BaCa2MnCl8 in P2/m | r²SCAN+U+rVV10 shifted to the HSE06 gap | optical absorption edge at 1 μm⁻¹ (direct transitions only) 6.21 eV | calculated absorption onset relative to the band gap 0.68 eV | optical absorption edge at 10 μm⁻¹ (direct transitions only) 6.63 eV | α_direct at λ = 589 nm 0.00 per μm | η_max of an ideal 0.5 μm thick solar cell (direct transitions only) 0.0 %
CrBaF₅ in P2₁2₁2₁, #19 | r²SCAN+U shifted to the HSE06 gap | optical absorption edge at 1 μm⁻¹ (direct transitions only) 6.80 eV | calculated absorption onset relative to the band gap 0.96 eV | optical absorption edge at 10 μm⁻¹ (direct transitions only) 8.29 eV | α_direct at λ = 589 nm 0.00 per μm | η_max of an ideal 0.5 μm thick solar cell (direct transitions only) 0.0 %
Zn₃P₂S₈ in P3̄m1, #164 | r²SCAN shifted to the HSE06 gap | optical absorption edge at 1 μm⁻¹ (direct transitions only) 3.49 eV | calculated absorption onset relative to the band gap 0.54 eV | optical absorption edge at 10 μm⁻¹ (direct transitions only) 4.05 eV | α_direct at λ = 589 nm 0.00 per μm | η_max of an ideal 0.5 μm thick solar cell (direct transitions only) 1.3 %
CsC₂O₂ in C2/m, #12 | r²SCAN shifted to the HSE06 gap | optical absorption edge at 1 μm⁻¹ (direct transitions only) 4.76 eV | calculated absorption onset relative to the band gap 0.55 eV | optical absorption edge at 10 μm⁻¹ (direct transitions only) 4.82 eV | α_direct at λ = 589 nm 0.00 per μm | η_max of an ideal 0.5 μm thick solar cell (direct transitions only) 0.0 %
CsMgAuS2 in Cmme | r²SCAN+rVV10 shifted to the HSE06 gap | optical absorption edge at 1 μm⁻¹ (direct transitions only) 3.22 eV | calculated absorption onset relative to the band gap 0.33 eV | optical absorption edge at 10 μm⁻¹ (direct transitions only) 3.97 eV | α_direct at λ = 589 nm 0.00 per μm | η_max of an ideal 0.5 μm thick solar cell (direct transitions only) 3.2 %
K4U3TiO12 in I4/mmm | r²SCAN+U shifted to the HSE06 gap | optical absorption edge at 1 μm⁻¹ (direct transitions only) 4.14 eV | calculated absorption onset relative to the band gap 1.36 eV | optical absorption edge at 10 μm⁻¹ (direct transitions only) 4.35 eV | α_direct at λ = 589 nm 0.00 per μm | η_max of an ideal 0.5 μm thick solar cell (direct transitions only) 0.2 %
PtS₂Cl₈ in P2₁/c, #14 | r²SCAN+rVV10 shifted to the HSE06 gap | optical absorption edge at 1 μm⁻¹ (direct transitions only) 3.01 eV | calculated absorption onset relative to the band gap 0.04 eV | optical absorption edge at 10 μm⁻¹ (direct transitions only) 3.11 eV | α_direct at λ = 589 nm 0.00 per μm | η_max of an ideal 0.5 μm thick solar cell (direct transitions only) 4.4 %
CrGaCuO₄ in P4₁22, #91 | r²SCAN+U shifted to the HSE06 gap | optical absorption edge at 1 μm⁻¹ (direct transitions only) 3.37 eV | calculated absorption onset relative to the band gap 0.09 eV | optical absorption edge at 10 μm⁻¹ (direct transitions only) 4.22 eV | α_direct at λ = 589 nm 0.00 per μm | η_max of an ideal 0.5 μm thick solar cell (direct transitions only) 1.0 %
KYSe₂O₈ in C2/m, #12 | r²SCAN shifted to the HSE06 gap | optical absorption edge at 1 μm⁻¹ (direct transitions only) 6.68 eV | calculated absorption onset relative to the band gap 0.59 eV | optical absorption edge at 10 μm⁻¹ (direct transitions only) 7.20 eV | α_direct at λ = 589 nm 0.00 per μm | η_max of an ideal 0.5 μm thick solar cell (direct transitions only) 0.0 %
PuBr3-type DyCl₃ | r²SCAN+rVV10 shifted to the HSE06 gap (remark: 4f levels left out) | optical absorption edge at 1 μm⁻¹ (direct transitions only) 5.52 eV | calculated absorption onset relative to the band gap 0.72 eV | optical absorption edge at 10 μm⁻¹ (direct transitions only) 6.06 eV | α_direct at λ = 589 nm 0.00 per μm | η_max of an ideal 0.5 μm thick solar cell (direct transitions only) 0.0 %
CrHgKCl₆ in P3̄1c, #163 | r²SCAN+U+rVV10 shifted to the HSE06 gap | optical absorption edge at 1 μm⁻¹ (direct transitions only) 3.98 eV | calculated absorption onset relative to the band gap 0.05 eV | optical absorption edge at 10 μm⁻¹ (direct transitions only) 4.60 eV | α_direct at λ = 589 nm 0.00 per μm | η_max of an ideal 0.5 μm thick solar cell (direct transitions only) 0.0 %
AlBaH₄I in C2/m, #12 | r²SCAN shifted to the HSE06 gap | optical absorption edge at 1 μm⁻¹ (direct transitions only) 4.73 eV | calculated absorption onset relative to the band gap 0.68 eV | optical absorption edge at 10 μm⁻¹ (direct transitions only) 5.08 eV | α_direct at λ = 589 nm 0.00 per μm | η_max of an ideal 0.5 μm thick solar cell (direct transitions only) 0.0 %
RbKNaBP2 in C2/m | r²SCAN+rVV10 shifted to the HSE06 gap | optical absorption edge at 1 μm⁻¹ (direct transitions only) 2.88 eV | calculated absorption onset relative to the band gap 0.29 eV | optical absorption edge at 10 μm⁻¹ (direct transitions only) 3.08 eV | α_direct at λ = 589 nm 0.00 per μm | η_max of an ideal 0.5 μm thick solar cell (direct transitions only) 5.8 %
CrNaCl₄ in C2/c, #15 | r²SCAN+U+rVV10 shifted to the HSE06 gap | optical absorption edge at 1 μm⁻¹ (direct transitions only) 3.85 eV | calculated absorption onset relative to the band gap 0.17 eV | optical absorption edge at 10 μm⁻¹ (direct transitions only) 4.25 eV | α_direct at λ = 589 nm 0.00 per μm | η_max of an ideal 0.5 μm thick solar cell (direct transitions only) 0.2 %
double perovskite CdSr₂TeO₆ | r²SCAN shifted to the HSE06 gap | optical absorption edge at 1 μm⁻¹ (direct transitions only) 4.14 eV | calculated absorption onset relative to the band gap 0.61 eV | optical absorption edge at 10 μm⁻¹ (direct transitions only) 4.51 eV | α_direct at λ = 589 nm 0.00 per μm | η_max of an ideal 0.5 μm thick solar cell (direct transitions only) 0.1 %
Cs3PdF5 in P4/mbm | r²SCAN shifted to the HSE06 gap | optical absorption edge at 1 μm⁻¹ (direct transitions only) 4.75 eV | calculated absorption onset relative to the band gap 0.04 eV | optical absorption edge at 10 μm⁻¹ (direct transitions only) 7.20 eV | α_direct at λ = 589 nm 0.00 per μm | η_max of an ideal 0.5 μm thick solar cell (direct transitions only) 0.0 %
YCr3(BO3)4 in R32 | r²SCAN+U shifted to the HSE06 gap | optical absorption edge at 1 μm⁻¹ (direct transitions only) 5.02 eV | calculated absorption onset relative to the band gap 0.20 eV | optical absorption edge at 10 μm⁻¹ (direct transitions only) 5.40 eV | α_direct at λ = 589 nm 0.00 per μm | η_max of an ideal 0.5 μm thick solar cell (direct transitions only) 0.0 %
C₁₇H₁₆N₂ in I4₁, #80 | r²SCAN+rVV10 shifted to the HSE06 gap | optical absorption edge at 1 μm⁻¹ (direct transitions only) 4.25 eV | calculated absorption onset relative to the band gap 0.00 eV | optical absorption edge at 10 μm⁻¹ (direct transitions only) 4.29 eV | α_direct at λ = 589 nm 0.00 per μm | η_max of an ideal 0.5 μm thick solar cell (direct transitions only) 0.0 %
OsCsF₆ in R3̄, #148 | r²SCAN shifted to the HSE06 gap | optical absorption edge at 1 μm⁻¹ (direct transitions only) 3.83 eV | calculated absorption onset relative to the band gap 0.00 eV | optical absorption edge at 10 μm⁻¹ (direct transitions only) 6.62 eV | α_direct at λ = 589 nm 0.00 per μm | η_max of an ideal 0.5 μm thick solar cell (direct transitions only) 0.1 %
C₄H₂₀MnN₂O₁₀S₂ in P1̄, #2 | r²SCAN+U+rVV10 shifted to the HSE06 gap | optical absorption edge at 1 μm⁻¹ (direct transitions only) 6.17 eV | calculated absorption onset relative to the band gap 0.24 eV | optical absorption edge at 10 μm⁻¹ (direct transitions only) 6.83 eV | α_direct at λ = 589 nm 0.00 per μm | η_max of an ideal 0.5 μm thick solar cell (direct transitions only) 0.0 %
Na₃KH₄ in I4/mmm, #139 | r²SCAN shifted to the HSE06 gap | optical absorption edge at 1 μm⁻¹ (direct transitions only) 4.55 eV | calculated absorption onset relative to the band gap 0.53 eV | optical absorption edge at 10 μm⁻¹ (direct transitions only) 4.94 eV | α_direct at λ = 589 nm 0.00 per μm | η_max of an ideal 0.5 μm thick solar cell (direct transitions only) 0.0 %
La₂Se₃O₉ in P1̄, #2 | r²SCAN shifted to the HSE06 gap | optical absorption edge at 1 μm⁻¹ (direct transitions only) 5.57 eV | calculated absorption onset relative to the band gap 0.10 eV | optical absorption edge at 10 μm⁻¹ (direct transitions only) 5.75 eV | α_direct at λ = 589 nm 0.00 per μm | η_max of an ideal 0.5 μm thick solar cell (direct transitions only) 0.0 %
Ti₂NiO₅ in Cmcm, #63 | r²SCAN+U shifted to the HSE06 gap | optical absorption edge at 1 μm⁻¹ (direct transitions only) 3.36 eV | calculated absorption onset relative to the band gap 0.03 eV | optical absorption edge at 10 μm⁻¹ (direct transitions only) 4.14 eV | α_direct at λ = 589 nm 0.00 per μm | η_max of an ideal 0.5 μm thick solar cell (direct transitions only) 1.8 %
V₂GdSmO₈ in I4̄m2, #119 | r²SCAN shifted to the HSE06 gap (remark: 4f levels left out) | optical absorption edge at 1 μm⁻¹ (direct transitions only) 4.80 eV | calculated absorption onset relative to the band gap 0.32 eV | optical absorption edge at 10 μm⁻¹ (direct transitions only) 5.21 eV | α_direct at λ = 589 nm 0.00 per μm | η_max of an ideal 0.5 μm thick solar cell (direct transitions only) 0.0 %
SrMg₃C₄O₁₂ in R32, #155 | r²SCAN shifted to the HSE06 gap | optical absorption edge at 1 μm⁻¹ (direct transitions only) 7.22 eV | calculated absorption onset relative to the band gap 0.27 eV | optical absorption edge at 10 μm⁻¹ (direct transitions only) 8.25 eV | α_direct at λ = 589 nm 0.00 per μm | η_max of an ideal 0.5 μm thick solar cell (direct transitions only) 0.0 %
CrInO₄Cl in C2/m, #12 | r²SCAN shifted to the HSE06 gap | optical absorption edge at 1 μm⁻¹ (direct transitions only) 3.73 eV | calculated absorption onset relative to the band gap 0.11 eV | optical absorption edge at 10 μm⁻¹ (direct transitions only) 3.93 eV | α_direct at λ = 589 nm 0.00 per μm | η_max of an ideal 0.5 μm thick solar cell (direct transitions only) 0.4 %
CuLuO₂ in R3̄m, #166 | r²SCAN shifted to the HSE06 gap | optical absorption edge at 1 μm⁻¹ (direct transitions only) 4.08 eV | calculated absorption onset relative to the band gap 0.17 eV | optical absorption edge at 10 μm⁻¹ (direct transitions only) 4.15 eV | α_direct at λ = 589 nm 0.00 per μm | η_max of an ideal 0.5 μm thick solar cell (direct transitions only) 0.0 %
Cs₂OHBr in P2₁/m, #11 | r²SCAN+rVV10 shifted to the HSE06 gap | optical absorption edge at 1 μm⁻¹ (direct transitions only) 5.31 eV | calculated absorption onset relative to the band gap 0.32 eV | optical absorption edge at 10 μm⁻¹ (direct transitions only) 6.24 eV | α_direct at λ = 589 nm 0.00 per μm | η_max of an ideal 0.5 μm thick solar cell (direct transitions only) 0.0 %
NaCO₂Cl in C2/m, #12 | r²SCAN shifted to the HSE06 gap | optical absorption edge at 1 μm⁻¹ (direct transitions only) 6.15 eV | calculated absorption onset relative to the band gap 0.10 eV | optical absorption edge at 10 μm⁻¹ (direct transitions only) 7.21 eV | α_direct at λ = 589 nm 0.00 per μm | η_max of an ideal 0.5 μm thick solar cell (direct transitions only) 0.0 %
MnMg₂AsO₆ in P1, #1 | r²SCAN+U shifted to the HSE06 gap | optical absorption edge at 1 μm⁻¹ (direct transitions only) 2.89 eV | calculated absorption onset relative to the band gap 0.08 eV | optical absorption edge at 10 μm⁻¹ (direct transitions only) 3.98 eV | α_direct at λ = 589 nm 0.00 per μm | η_max of an ideal 0.5 μm thick solar cell (direct transitions only) 4.0 %
MnCsO₂ in C2/c, #15 | r²SCAN+U shifted to the HSE06 gap | optical absorption edge at 1 μm⁻¹ (direct transitions only) 4.11 eV | calculated absorption onset relative to the band gap 0.38 eV | optical absorption edge at 10 μm⁻¹ (direct transitions only) 4.46 eV | α_direct at λ = 589 nm 0.00 per μm | η_max of an ideal 0.5 μm thick solar cell (direct transitions only) 0.0 %
Ca₃Rh₂Se₆O₁₈ in R3̄c, #167 | r²SCAN shifted to the HSE06 gap | optical absorption edge at 1 μm⁻¹ (direct transitions only) 3.65 eV | calculated absorption onset relative to the band gap 0.02 eV | optical absorption edge at 10 μm⁻¹ (direct transitions only) 3.97 eV | α_direct at λ = 589 nm 0.00 per μm | η_max of an ideal 0.5 μm thick solar cell (direct transitions only) 0.7 %